Computed values

Compound	Case	Method	Ta(central)–O(leaving) Wiberg index	Partial charge on the central Ta from IAO population analysis [e]	IAO atomic charge on the departing O atom [e]	Ta–F Wiberg index for the newly created bond
first intermediate along the pathway for F⁻-induced breaking of the Ta-O bond of TaO(OH)2-OTaO(OH)2 in water, with TaO(OH)2-OTaO(OH)2 as a Ta2O5 cluster model	4 further explicit waters, etchant at 1 mol/L, a path on which the metal first binds the new group; at this point: with the bond whole and a new group other than water on the metal	ωB97M-V/SMD//B3LYP-D4	1.07	2.00	-0.81	0.56